[PBE+D3(BJ)] GaBP2 in R3m (remark: doubtful: it includes the strain energy of another functional's geometry): E_f = -0.2 eV atom⁻¹
[DFT-PBE] WSO6 in P4/mmm: E_f = -0.9 eV atom⁻¹
[DFT-PBE] HoCoSn in Pnma: E_f = -0.5 eV atom⁻¹
[DFT (LDA)] TaMoCo6 in P4/mmm (remark: doubtful: it includes the strain energy of another functional's geometry): E_f = -0.2 eV atom⁻¹
[DFT-PBE] Sc5GaN6 in C2/m: E_f = -1.6 eV atom⁻¹
[MACE-MPA-0 (machine-learned potential)] InTlSe2 in I4/mcm: E_f = -0.2 eV atom⁻¹
[DFT-PBE] ordered Sn0.75Si0.25O2 in Immm: E_f = -1.7 eV atom⁻¹
[DFT-PBE] IrCuAl4 in P4/mmm: E_f = -0.4 eV atom⁻¹
[PET-OMat-S (machine-learned potential)] Ti3C2Si in P63/mmc: E_f = -0.9 eV atom⁻¹
[SevenNet-0 (machine-learned potential)] ordered Ga0.5Al0.5 in R-3m: E_f = 0.0 eV atom⁻¹
[MACE-MPA-0 (machine-learned potential)] YTiFe2Co2 in Imm2: E_f = -0.2 eV atom⁻¹
[DFT-r2SCAN] BaPbZr2O6 in Cmmm (remark: doubtful: it includes the strain energy of another functional's geometry): E_f = -3.2 eV atom⁻¹
[optB88-vdW] WMoSe4 in P-6m2: E_f = -0.6 eV atom⁻¹
[DFT-PBE] AlMoCo6 in P4/mmm (remark: doubtful: it includes the strain energy of another functional's geometry): E_f = -0.1 eV atom⁻¹
[SCAN] K2TeOF4 in Cmcm (remark: doubtful: it includes the strain energy of another functional's geometry): E_f = -2.5 eV atom⁻¹
[SevenNet-l3i5 (machine-learned potential)] HfRuSi in F-43m: E_f = -0.5 eV atom⁻¹
[DFT-PBEsol] CeNiSn in P63/mmc: E_f = -0.5 eV atom⁻¹
[DFT-r2SCAN] CaFe2P2 in I4/mmm: E_f = -0.7 eV atom⁻¹
[DFT-PBE] TiTa2C2Si in P-3m1 (remark: doubtful: it includes the strain energy of another functional's geometry): E_f = -0.6 eV atom⁻¹
[PET-MAD-S 1.6 (machine-learned potential)] Sr2Ag2AsPb in P-6m2: E_f = -0.7 eV atom⁻¹
[DFT-r2SCAN] Mg4TiSiO8 in F-43m: E_f = -3.1 eV atom⁻¹
[DFT (LDA)] ordered Ga0.625Al0.375N in Cm, Cm ordering, 58% unlike pairs (remark: doubtful: it includes the strain energy of another functional's geometry): E_f = -1.1 eV atom⁻¹
[DFT-PBE] ordered Na0.5Li0.5Ge in C2: E_f = -0.1 eV atom⁻¹
[SCAN] C7Si in P3m1 (remark: doubtful: it includes the strain energy of another functional's geometry): E_f = 0.4 eV atom⁻¹
[DFT-PBEsol] PbTi2SnO6 in P4/mmm: E_f = -2.3 eV atom⁻¹
[PBE+D3(BJ)] B4N3P in Pmm2: E_f = -0.5 eV atom⁻¹
[revTPSS] ordered Sn0.25Si0.75O2 in C2/m: E_f = -2.4 eV atom⁻¹
[LAK] HfNb2WN2 in P4mm (remark: doubtful: it includes the strain energy of another functional's geometry): E_f = -0.6 eV atom⁻¹
[PBE+D3(BJ)] ordered Nb0.5Ta0.5O2 in Cm: E_f = -2.3 eV atom⁻¹
[DFT-PBE] Pb2FeO3 in Immm: E_f = -1.0 eV atom⁻¹
[DFT-PBEsol] Ga2SeTe2, sheet: E_f = -0.2 eV atom⁻¹
[PBE+D3(BJ)] ordered TiS1.5Se0.5 in P3m1: E_f = -1.4 eV atom⁻¹